Simulation summary

Formula; Symmetry; System; Method; Remark; Result
PtNi5; P4/mmm; -; GGA-PBEsol; without LO-TO splitting; top optical phonon 283 cm-1
CN2OS2; P2_12_12_1; at 4 GPa; HSE06+D3(BJ); -; calculated smallest direct gap 3.375 eV
InGaS2Se; Cm; -; r2SCAN meta-GGA; -; calculated band gap 0.8 eV
ZrRuZn2; P4/mmm; on the lattice of ZrRuAu2; r2SCAN+SOC; -; density of states within about 0.2 eV of the Fermi level 0.655 states/eV per atom
Pt3CuAl2; P3m1; +2.4% biaxial strain in the (0001) plane; r2SCAN+D3(BJ)-ATM; -; "density of states within about 0.2 eV of the Fermi level 0.463 states/eV per atom; energy relative to the unstrained cell 13.72 meV/atom; mean in-plane stress, positive in tension 5.977 GPa"
NbRuRhGa; F-43m; -; GGA-PBEsol; without LO-TO splitting; top optical phonon 192 cm-1
CuHg2InTe4; Cm; +3.6% biaxial strain in the (010) plane; GGA-PBEsol; without LO-TO splitting; top optical phonon 157 cm-1
NbPtS3Se; P3m1; -; rVV10; -; volume 21 Å³/atom
Au3Cu5; Cmmm; -; EAM (force field); -; volume 14 Å³/atom
K2Mg3GeP4; C222; -; PET-MAD-S 1.6 (machine-learned potential); -; bulk modulus 26 GPa
CsNa2SbSeS3; Cm; -; HSE06 hybrid DFT; -; calculated band gap 3.2 eV
Mg2Zn2Se3Te; C2; on the lattice of Cd2Zn2Se3Te; HSE06 hybrid DFT; -; calculated smallest direct gap 2.564 eV